potassium niobate [Pm-3m, #221], +2% biaxial strain in the (001) plane by PET-MAD-S 1.6+D3(BJ) (machine-learned potential) => lowest zone-center optical phonon frequency (negative if imaginary) -276.2 cm^-1
FeNi3S8 [R-3, #148] by MACE-MPA-0 (machine-learned potential) => compression modulus 114 GPa